Task: estimate the AFQMC on the volume (with the RPA's size correction) result for YScAl2O6 in Pmc21.
Answer: volume by AFQMC 9.78 Å³ per atom, correction by AFQMC to the volume 0.2 % and bulk modulus by AFQMC 218 GPa

Task: estimate the DFT (r2SCAN) result for a (111)-oriented surface of L12 Fe3Ge.
Answer: surface energy 1.79 J/m2